Simulation summary

Compound, Case, Functional, Remark, Thermochemical threshold energy at 0 K [eV]
gas-phase dissociative ionization e⁻ + MeCH=NH → CH3CHN⁺ (rearranged) + H + 2 e⁻, parent molecule: ethanimine, PBE0-D3(BJ)//ωB97X-D3(BJ), -, 10.21
gas-phase dissociative electron attachment e⁻ + GaH(OiPr) → GaH⁻ + OiPr, -, CCSD(T)//ωB97X-D3(BJ), not checked against measurements, 2.33
gas-phase electron-impact dissociative ionization e + GeFI2 → GeI2⁺ + F + 2e, -, B2GP-PLYP-D3(BJ)//ωB97X-D3(BJ), not checked against measurements, 12.29
gas-phase dissociative ionization e⁻ + CuCl(NMe3) → Cu(NMe3) + Cl⁺ + 2 e⁻, -, B2GP-PLYP-D3(BJ)//ωB97X-D3(BJ), not checked against measurements, 17.92
the gas-phase dissociative ionization e⁻ + LaCl3(OH2) → LaCl3⁺ + H2O + 2 e⁻, -, CCSD(T)//ωB97X-D3(BJ), not checked against measurements, 11.20
gas-phase dissociative electron attachment e⁻ + GeHEt3 → GeEt3 + H⁻, -, PBE0-D3(BJ)//ωB97X-D3(BJ), not checked against measurements, 2.89
the gas-phase dissociative electron attachment e⁻ + HfH(NMe2)2 → Hf(NMe2)2⁻ + H, -, ωB97M-V//ωB97X-D3(BJ), not checked against measurements, 3.03
BCl + O⁺ + 2e⁻ channel in the electron ionization of gas-phase BOCl, -, CCSD(T)//ωB97X-D3(BJ), not checked against measurements, 21.57